First-principles data

hexagonal gallium nitride, Pb on the Ga site (PbGa), charge 0, spin 1/2, about C3v symmetry, nucleus: N with 3 Ga at 1.92 to 1.93 Å and 1 Pb at 2.23 Å, 3.66 Å from the atom with the most spin, mean of 3 alike; PBEsol on HSE06 geometries; ¹⁴N isotropic hyperfine coupling constant: 45.0 MHz; ¹⁴N dipolar HFCC A_dip (A∥ = A_iso + 2A_dip): 7.38 MHz; ¹⁴N quadrupole coupling constant e²qQ/h: 0.12 MHz; local spin population from Voronoi analysis: 0.152 electrons
β-Si3N4 [P63/m], Cd on Si's site, charge -1, spin 1/2, about Cs symmetry, nucleus: N with 3 Si at 1.74 to 1.77 Å, 2.87 Å from the atom with the most spin, mean of 2 alike; r2SCAN on HSE06 geometries (remark: in a test radical the isotropic part was over 25% off the all-electron value); ¹⁴N isotropic hyperfine coupling constant: 5.83 MHz; ¹⁴N dipolar HFCC A_dip (A∥ = A_iso + 2A_dip): 4.17 MHz
h-BN [P63/mmc], Be on B's site next to a vacancy of N, at the measured lattice, charge -1, spin 1/2, about C2v symmetry, nucleus: N with 3 B at 1.46 to 1.52 Å, 1.52 Å from the atom with the most spin, mean of 2 alike; PBEsol on HSE06 geometries; ¹⁴N isotropic hyperfine coupling constant: -2.54 MHz; ¹⁴N dipolar HFCC A_dip (A∥ = A_iso + 2A_dip): 0.61 MHz; ¹⁴N quadrupole coupling constant e²qQ/h: 0.92 MHz; local spin population from Voronoi analysis: 0.012 electrons
monoclinic HfO2 [P21/c], Nb on Hf's site next to interstitial N, charge +1, spin 1/2, about C1 symmetry, nucleus: N with 1 O at 1.33 Å, 1 Nb at 2.09 Å and 2 Hf at 2.21 to 2.46 Å, part of the defect and with the most spin; HSE06 (remark: this charge is never the stable one); ¹⁴N isotropic hyperfine coupling constant: 17.8 MHz; ¹⁴N dipolar HFCC A_dip (A∥ = A_iso + 2A_dip): 29.5 MHz; local spin population from Voronoi analysis: 0.553 electrons; l = 0 projected spin population in the atom's PAW sphere: 0.013 electrons; N_p↑ − N_p↓ in the atom's PAW sphere: 0.373 electrons